LDA run on Sn2Pb3Si3 (Pm) finished: mixing energy relative to SnSi3 and SnPb3 in the R3m structure = 109.3 meV/atom